Computed values

With PET-OMat-S (machine-learned potential), we obtain for indium selenide (In3Se4) (space group C2/m) a G_Hill of 15.36 GPa, a Hill Young's modulus E_H of 40.40 GPa, a Poisson's ratio (Voigt–Reuss–Hill average) of 0.315, a speed of sound (longitudinal, polycrystalline) of 3.145 km s⁻¹, a speed of sound (shear waves, polycrystal) of 1.635 km s⁻¹ and a Debye temperature from elastic wave velocities of 181.0 K.
With DFT (r2SCAN), we obtain for a (10-10)-oriented slab of Sm-Cd compound SmCd2 (thickness t ≈ 9 Å) a work function φ of 4.10 eV.
Calculations on S(O) in Nb2O2F3 (space group C2/c) (1 out of 8) with DFT-PBEsol yield a DOS within ~0.4 eV of E_F of 0.378 states/eV per atom.
Calculations on the Zr-Ru-Pd-Ga compound ZrRuPdGa (space group I-4m2) with DFT (r2SCAN) yield a DOS within ~0.2 eV of E_F of 0.281 states/eV per atom and an average electron speed at the Fermi level of 6.697 10⁵ m/s.
With DFT (r2SCAN), we obtain for clinopyroxene NaScGe2O6 (001) (8.0-Å-thick slab) an E_vac − E_CBM of 3.73 eV.
Calculations on the Mo-Pt compound MoPt4 (space group I4/m) with PET-OMat-S (machine-learned potential) (remark: without LO-TO splitting) yield a highest-frequency Γ mode without LO–TO splitting of 166 1/cm.
Calculations on CaIn3Bi2 (space group C2/c) with DFT-PBEsol yield a volume per atom of 28.2 Å³ per atom.
With r²SCAN+rVV10, we obtain for Ge(Ga) in chromium gallium fluoride (CrGaF4) (space group C2/c) (1 out of 6) a net spin magnetic moment per cell of 19 μB and a highest spin moment of any atom of 2.722 μB.
With WC, we obtain for a (110)-oriented surface of Y-Sc-Al compound Y5ScAl4 (space group P4/mmm) (5.0-Å-thick slab) (remark: doubtful: it includes the strain energy of another functional's geometry) a surface energy γ of 1.26 J m⁻².
Calculations on a neutral W vacancy in Ti2WIn (space group P4/mmm) (32-atom cell) with DFT-PBEsol yield a DOS within ~0.4 eV of E_F of 0.728 states/eV per atom.
With PET-OMat-S (machine-learned potential), we obtain for Ta(V) in V-Cr compound V3Cr4 (space group R-3) (1 out of 12) an energy of substitution of 0.47 eV.
Calculations on a (110)-oriented slab of Os-Al compound OsAl (approximately 11 Å thick, with Ir on the outermost Os sites) with DFT-PBEsol yield a DOS within ~0.2 eV of E_F of 0.666 states/eV per atom.
Calculations on a (10-10)-oriented surface of Ti-Nb-Mo-Al compound TiNb2Mo4Al (space group R-3m) (5.2-Å-thick slab) with hybrid DFT (HSE06) (remark: doubtful: it includes the strain energy of another functional's geometry) yield a surface energy γ of 2.69 J m⁻².
With optPBE-vdW, we obtain for the Nb-Ir-Co compound NbIrCo2 (space group P4/mmm) a DOS within ~0.4 eV of E_F of 0.870 states/eV per atom.
Calculations on bismuth bromide (BiBr3) (space group R-3) with r²SCAN+D3(BJ) yield a bulk modulus B of 11 GPa.
With hybrid DFT (HSE06), we obtain for Va(Mg)^{0} (site 1 of 2) in Mg-Au compound Mg2Au (space group Pnma) (24-atom supercell) a DOS within ~0.4 eV of E_F of 0.295 states/eV per atom.
Calculations on scandium indium aluminum nitride (Sc3InAl4N8) (space group Pm) with MACE-MPA-0 (machine-learned potential) yield a bulk modulus B of 152 GPa.
Calculations on Va(Sr)^{0} (site 1 of 3) in strontium calcium iron oxide (Sr3CaFe4O12) (space group Amm2) (40-atom supercell) with DFT (r2SCAN) yield a mean outward relaxation of the nearest neighbours around the defect of 0.054 Å and a largest displacement of a host atom of 0.116 Å.
With DFT (LDA), we obtain for Cl substituting for S (site 1 of 8) in HfZr2SnS8 (space group P3m1) (1 in 24) (remark: doubtful: it includes the strain energy of another functional's geometry) an energy of substitution of -0.36 eV.
Calculations on a sheet of Sn2TeS6 (space group P-31m) (4 layers) with rev-vdW-DF2 yield an E_vac − E_VBM of 6.15 eV.
Calculations on Bi(S) (next to 3 Mo) in WMoS2Te2 (space group R3m) (1 out of 8) with r²SCAN+rVV10 yield an energy of substitution of 2.31 eV.
Calculations on a (100)-oriented slab of Pd-Au compound PdAu (~9 Å slab cut parallel to {0001} of the hexagonal parent structure, with Cu occupying the outermost Au sites) with DFT-PBEsol yield a work function φ of 5.05 eV.
Calculations on Sr2Ca2S3O (space group Imm2) with hybrid DFT (HSE06) yield a mass per unit volume of 3.289 g/cc, a ⟨d_NN⟩ of 2.641 Å, an a-axis lattice constant of 5.680 Å, a unit-cell parameter b of 5.796 Å, a c-axis length of 11.28 Å and a mean nearest-neighbour (NN) distance of oxygen for a coordination number of 6 of 2.732 Å.
With DD-r²SCANH, we obtain for Cl(F) in lithium scandium thallium fluoride (LiScTl2F6) (space group Fm-3m) (1 out of 18) a computed widest band gap in the vicinity of the Fermi level of 6.578 eV and a computed electronic gap between occupied and empty levels of 6.578 eV.